First-principles data

Compound & Symmetry & Case & Functional & Remark & Result \\
\hline
SiO2 on Si(001) (model 2) & - & Si atom (bonded to 4 O at 1.62 to 1.65 Å; 3.9 Å from the defect's centre; 2.3 Å into the amorphous SiO2 from the other interface) at interstitial H (charge +1; 5.4 Å into the amorphous SiO2 from the interface) in a stack & r2SCAN ΔSCF on HSE06 geometries & atoms' shifts narrowly missed their lab check; one small model of the interface; the frozen core made Si's shifts 12% too large in test molecules & core-level Si 2p binding-energy shift (relative to the same atom without the defect) 0.62 eV \\
film of SiO$_2$ on (110) Si$_{0.75}$Ge$_{0.25}$ fully strained to Si & - & Si atom (bonded to 1 H at 1.51 Å, 1 O at 1.72 Å and 3 Si at 2.36 to 2.45 Å; bonded to the added H; 0.4 Å into the Si0.75Ge0.25 from the interface) at interstitial H (charge -1; 0.1 Å into the Si0.75Ge0.25 from the interface) in a stack & HSE06 ΔSCF & atoms' shifts narrowly missed their lab check; one small model of the interface; the frozen core made Si's shifts 12% too large in test molecules & core-level Si 2p binding-energy shift (relative to the mean line inside the Si0.75Ge0.25 without the defect) -0.08 eV \\
Si$_3$N$_4$/GaN (polar faces) & - & Si atom (bonded to 3 N at 1.64 to 1.71 Å; 1.9 Å from the defect's centre; 4.5 Å into the amorphous Si3N4 from the interface at the N face (000-1) of GaN) at an N vacancy (charge +3; 5.3 Å into the amorphous Si3N4 from the interface at the N face (000-1) of GaN) in a stack & PBEsol ΔSCF on HSE06 geometries & atoms' shifts narrowly missed their lab check; one small model of the interface; includes a wider rearrangement of the stack; the frozen core made Si's shifts 12% too large in test molecules & core-level Si 2p binding-energy shift (relative to the same atom without the defect) 1.09 eV; initial-state part of the Si 2p shift (relative to the same atom without the defect) 1.47 eV; final-state (screening) part of the Si 2p shift (relative to the same atom without the defect) -0.38 eV \\
baddeleyite-type HfO$_2$ & - & substitutional silicon on the hafnium site paired with substitutional calcium on the hafnium site, charge -2, atom: Si with 4 O at 1.62 to 1.72 Å, part of the defect & r2SCAN ΔSCF & such values missed their lab check; the frozen core may make Si's shifts 10 to 20% too large & core-level Si 2p binding-energy shift (relative to Si on Hf's site at charge 0) -0.69 eV; initial-state part of the Si 2p shift (relative to Si on Hf's site at charge 0) -0.74 eV; final-state (screening) part of the Si 2p shift (relative to Si on Hf's site at charge 0) 0.05 eV \\
HfO$_2$ on (001)-oriented Si & - & Si atom (bonded to 1 H at 1.51 Å, 1 O at 1.65 Å and 2 Si at 2.39 to 2.42 Å; bonded to the added H; 0.1 Å into the Si from the interface) at an O vacancy with added 2 H (charge 0; at the interface) in a stack & PBEsol ΔSCF on HSE06 geometries & atoms' shifts narrowly missed their lab check; one small model of the interface; the frozen core made Si's shifts 12% too large in test molecules & core-level Si 2p binding-energy shift (relative to the same atom without the defect) -0.58 eV; initial-state part of the Si 2p shift (relative to the same atom without the defect) -0.44 eV; final-state (screening) part of the Si 2p shift (relative to the same atom without the defect) -0.14 eV \\
SiO$_2$ on (11-20) 4H-SiC & - & Si atom (bonded to 4 O at 1.61 to 1.62 Å; 3.6 Å from the defect's centre; 3.3 Å into the amorphous SiO2 from the other interface) at interstitial C (charge 0; 4.7 Å into the amorphous SiO2 from the interface) in a stack & HSE06 ΔSCF & atoms' shifts narrowly missed their lab check; one small model of the interface; the frozen core made Si's shifts 12% too large in test molecules; includes this model's interface dipole & core-level Si 2p binding-energy shift (relative to the mean line inside the 4H-SiC without the defect) 2.48 eV \\
epitaxial Si on Si$_{0.75}$Ge$_{0.25}$(001) strained to the substrate lattice & - & Si atom (bonded to 3 Si at 2.35 to 2.37 Å and 1 Ge at 2.40 Å; 2.4 Å from the defect's centre; 7.6 Å into the Si0.75Ge0.25 from the other interface) at interstitial H (charge -1; 7.7 Å into the Si0.75Ge0.25 from the interface) in a stack & PBEsol ΔSCF on HSE06 geometries & atoms' shifts narrowly missed their lab check; one small model of the interface; the frozen core made Si's shifts 12% too large in test molecules & core-level Si 2p binding-energy shift (relative to the mean line inside the Si0.75Ge0.25 without the defect) -0.27 eV; initial-state part of the Si 2p shift (relative to the mean line inside the Si0.75Ge0.25 without the defect) -0.27 eV; final-state (screening) part of the Si 2p shift (relative to the mean line inside the Si0.75Ge0.25 without the defect) 0.00 eV \\
HfO$_2$/SiO$_2$ on Si$_{0.75}$Ge$_{0.25}$(001) pseudomorphically strained to Si & - & Si atom (bonded to 1 O at 1.62 Å, 1 F at 1.78 Å, 1 Si at 2.35 Å and 1 Ge at 2.44 Å; bonded to the added F; 0.3 Å into the Si0.75Ge0.25 from the Si0.75Ge0.25/SiO2 interface at the channel's upper face) at an O vacancy with added F (charge +1; at the Si0.75Ge0.25/SiO2 interface at the channel's upper face) in a stack & r2SCAN ΔSCF on HSE06 geometries & atoms' shifts narrowly missed their lab check; one small model of the interface; the alloy is an ordered stand-in; a final state kept from drawing electrons into an empty level; the frozen core made Si's shifts 12% too large in test molecules & core-level Si 2p binding-energy shift (relative to the mean line inside the Si0.75Ge0.25 without the defect) 3.00 eV \\
SiO$_2$-covered Si$_3$N$_4$ & - & added Si atom (bonded to 1 H at 1.45 Å, 2 N at 1.71 Å and 1 Si at 2.29 Å; 5.8 Å into the amorphous Si3N4 from the interface) at interstitial Si (charge -2; 5.8 Å into the amorphous Si3N4 from the interface) in a stack & r2SCAN ΔSCF on HSE06 geometries & atoms' shifts narrowly missed their lab check; one small model of the interface; includes a wider rearrangement of the stack; a bond of the stack has broken; the frozen core made Si's shifts 12% too large in test molecules & core-level Si 2p binding-energy shift (relative to the mean line inside the amorphous Si3N4 without the defect) -2.47 eV \\
HfO$_2$/SiO$_2$ gate stack on Si(001) & - & Si atom (bonded to 1 P at 2.31 Å and 3 Si at 2.35 to 2.37 Å; bonded to the added P; 1.8 Å into the Si from the Si/SiO2 interface at the channel's lower face) at a Si dangling bond (backed by two Si and one O) with P in place of the Si (charge 0; 0.4 Å into the Si from the Si/SiO2 interface at the channel's lower face) in a stack & r2SCAN ΔSCF on HSE06 geometries & atoms' shifts narrowly missed their lab check; one small model of the interface; the frozen core made Si's shifts 12% too large in test molecules & core-level Si 2p binding-energy shift (relative to the mean line inside the Si without the defect) 0.07 eV \\
Si$_3$N$_4$ on (001)-oriented Si & - & Si atom (bonded to 1 H at 1.43 Å and 3 N at 1.71 to 1.76 Å; bonded to the added H; 3.6 Å into the amorphous Si3N4 from the interface) at interstitial H (charge -1; 4.6 Å into the amorphous Si3N4 from the interface) in a stack & HSE06 ΔSCF & atoms' shifts narrowly missed their lab check; one small model of the interface; the frozen core made Si's shifts 12% too large in test molecules & core-level Si 2p binding-energy shift (relative to the same atom without the defect) -1.35 eV \\
Si$_4$O$_5$N$_2$ on (001)-oriented Si & - & Si atom (bonded to 3 O at 1.59 to 1.73 Å and 1 N at 1.68 Å; 1.8 Å from the defect's centre; 1.4 Å into the amorphous Si4O5N2 from the interface) at an N vacancy (charge +1; 1.9 Å into the amorphous Si4O5N2 from the interface) in a stack & r2SCAN ΔSCF on HSE06 geometries & atoms' shifts narrowly missed their lab check; one small model of the interface; atoms move off their sites; the frozen core made Si's shifts 12% too large in test molecules & core-level Si 2p binding-energy shift (relative to the same atom without the defect) 1.47 eV \\
cubic Y$_2$O$_3$ & Ia-3 & substitutional silicon on the yttrium site paired with substitutional aluminum on the yttrium site, charge +1, on the Y site with 6 O at 2.28 Å and the Y site with 6 O at 2.25 to 2.33 Å, atom: Si with 4 O at 1.66 to 1.69 Å, part of the defect & HSE06 ΔSCF on r2SCAN geometries & such values missed their lab check; the frozen core may make Si's shifts 10 to 20% too large & core-level Si 2p binding-energy shift (relative to Si on Y's site at charge +1) -0.19 eV \\
amorphous HfO$_2$/amorphous SiO$_2$ heterostructure & - & Si atom (bonded to 1 H at 1.47 Å and 3 O at 1.60 to 1.64 Å; bonded to the added H; 1.3 Å into the amorphous SiO2 from the interface) at an O vacancy with added 2 H (charge 0; 0.6 Å into the amorphous HfO2 from the interface) in a stack & HSE06 ΔSCF & atoms' shifts narrowly missed their lab check; one small model of the interface; includes a wider rearrangement of the stack; the frozen core made Si's shifts 12% too large in test molecules & core-level Si 2p binding-energy shift (relative to the mean line inside the amorphous SiO2 without the defect) -0.21 eV \\
4H-SiC & - & interstitial gold, 4H polytype, charge -1, on the Si site with 4 C at 1.88 to 1.89 Å, atom: Si with 3 C at 1.86 to 1.98 Å, 1 Au at 2.27 Å and 5 Si at 2.34 to 2.48 Å, part of the defect & r2SCAN ΔSCF & such values missed their lab check; the frozen core may make Si's shifts 10 to 20% too large & core-level Si 2p binding-energy shift (relative to the mean over Si's sites in the perfect crystal) -0.85 eV; initial-state part of the Si 2p shift (relative to the mean over Si's sites in the perfect crystal) -0.48 eV; final-state (screening) part of the Si 2p shift (relative to the mean over Si's sites in the perfect crystal) -0.37 eV \\
amorphous SiO2 between TiN(001) electrodes with 1.7 more O per nm² & - & Si atom (bonded to 3 O at 1.61 to 1.71 Å and 1 Si at 2.46 Å; 1.5 Å from the defect's centre; 3.0 Å into the amorphous SiO2 from the electrode's outer plane) at an O vacancy (3.9 Å into the amorphous SiO2 from the electrode's outer plane) in a stack & PBEsol ΔSCF on r2SCAN geometries & atoms' shifts narrowly missed their lab check; one small model of the interface; the frozen core made Si's shifts 12% too large in test molecules & core-level Si 2p binding-energy shift (relative to the same atom without the defect) -0.66 eV; initial-state part of the Si 2p shift (relative to the same atom without the defect) -0.12 eV; final-state (screening) part of the Si 2p shift (relative to the same atom without the defect) -0.54 eV \\